Simulation summary

| Formula | Space group | System | lab value | Theory | Remark | Result |
|---|---|---|---|---|---|---|
| Ti3OsIr | C2/m | - | - | PBEsol | - | bulk modulus B0 227 GPa |
| Cr2CoGa | Immm | - | - | r²SCAN | - | calculated band gap 0.00 eV |
| Ti2Zn3Sn | Immm | - | - | r²SCAN | - | average volume per atom 16.1 Å³/atom |
| NbCoPd4 | P4/nmm | - | - | r²SCAN | - | ΔEf -0.25 eV atom⁻¹ |
| NaV4O8 | Cm | - | - | r2SCAN+U | - | theoretical density 4.07 g cm⁻³; ΔE vs. competing phases 47 meV atom⁻¹ |
| CaPbBi2O8 | P2 | - | - | r²SCAN | - | average volume per atom 13.8 Å³/atom |
| Cu3VO6 | C2/c | - | - | r²SCAN | the magnetic order is undecided | highest magnetic moment on any atom 0.57 Bohr magnetons; saturation magnetization 0.00 T |
| YAu3O6 | C2/m | - | - | r²SCAN | - | total magnetic moment per atom 0.00 Bohr magnetons per atom |
| Cr2SnBi4 | P3m1 | - | - | r2SCAN+rVV10 | - | theoretical density 9.15 g cm⁻³; ΔE vs. competing phases 175 meV atom⁻¹; crystal binding energy relative to isolated atoms 2.85 eV atom⁻¹; N(EF) 0.60 per eV per atom |
| CrTh2N3 | Immm | - | density = 10.623 g/cm³ (U2CrN3 type, X-ray density) | PBEsol | - | theoretical density 10.95 g cm⁻³; ΔE vs. competing phases -70 meV atom⁻¹; N(EF) 0.16 per eV per atom |
| La2In3N5 | Cmc21 | - | - | r²SCAN | - | total magnetic moment per atom 0.00 Bohr magnetons per atom |
| TlFeTe2 | Fdd2 | - | - | r2SCAN+rVV10 | - | ΔEf -0.18 eV atom⁻¹ |
| diantimony tritelluride | P-3m1 | - | Sb2Te3 (R-3m): density = 6.49 g/cm³ | vdW-DF3-opt2 | - | theoretical density 6.26 g cm⁻³; ΔE vs. competing phases 11 meV atom⁻¹ |
| ZrCo2Rh5 | P4/mmm | - | - | r²SCAN | - | theoretical density 10.75 g cm⁻³; crystal binding energy relative to isolated atoms 5.61 eV atom⁻¹; N(EF) 0.803 per eV per atom |
| ScTi4P5 | P-3m1 | - | - | r2SCAN+rVV10 | - | total magnetic moment per atom 0.00 Bohr magnetons per atom |
| LiWN2 | P63/mmc | - | - | r²SCAN | - | ΔEf -0.67 eV atom⁻¹ |
| TaFe4Si | P63mc | - | - | r²SCAN | - | average volume per atom 12.5 Å³/atom |
| LuYMgSnO6 | R3 | - | - | r²SCAN | - | ΔEf -3.06 eV atom⁻¹ |
| Pd3Hg4 | P4/mmm | - | - | r2SCAN+rVV10 | - | ΔEf -0.19 eV atom⁻¹ |
| Cu4WO5 | Pma2 | - | - | r²SCAN | - | total magnetic moment per atom 0.00 Bohr magnetons per atom |
| ScMoF6(100) | Fm-3m | - | - | r²SCAN | may be polar | surface formation energy 0.99 J/m² |
| Co2MnSiO6 | P-1 | - | - | r2SCAN+U | the magnetic order is undecided | total magnetic moment per atom 0.00 Bohr magnetons per atom |
| Na2CaO2 | I-42d | - | - | r²SCAN | - | calculated band gap 2.90 eV |
| Mg2ZrO3 | P21/m | - | - | r²SCAN | - | theoretical density 4.88 g cm⁻³; ΔE vs. competing phases 47 meV atom⁻¹; crystal binding energy relative to isolated atoms 5.84 eV atom⁻¹; N(EF) 0.07 per eV per atom |
| dimolybdenum pentoxide | Cccm | - | - | r2SCAN+U | - | theoretical density 3.29 g cm⁻³; ΔE vs. competing phases 74 meV atom⁻¹ |
| CuCo2FeO5 | P21/m | - | - | r2SCAN+U | - | ΔEf -1.24 eV atom⁻¹ |
| Co3NiAlSi3 | P1 | double counting: fixed, bands: r2scan, kelvin: 600 | - | r2SCAN+DMFT at 600 K with a fixed double counting, paramagnetic | - | paramagnetic DMFT band gap 0.0 eV; m*/m_band (DMFT) 1.28; γ per formula unit (DMFT) 3.1 mJ/(mol K²); largest long-lived local moment along one axis in paramagnetic DMFT 0.06 Bohr magnetons; largest equal-time local moment along one axis in DMFT 1.29 Bohr magnetons |
| BaMgSn2Se6 | I4/mcm | - | - | r²SCAN | - | calculated band gap 1.75 eV |
| Rb3NiO2 | P41212 | - | - | r²SCAN | the magnetic order is undecided | highest magnetic moment on any atom 0.82 Bohr magnetons; saturation magnetization 0.08 T; FM stabilisation energy against the most favourable competing order 0.0 meV per magnetic atom |
| NaCdP | P4/nmm | - | - | r²SCAN | - | ΔEf -0.42 eV atom⁻¹ |
| zinc aluminum selenide | P-42c | - | ZnAl2Se4 (phase not stated): band gap = 3.68 eV (single crystal, 10 K, direct, A exciton series limit, E\|\|c, excitonic reflection spectra) | r²SCAN | - | calculated band gap 2.97 eV |
| RuV2O5 | Pc | - | - | r2SCAN+U | - | average volume per atom 10.4 Å³/atom |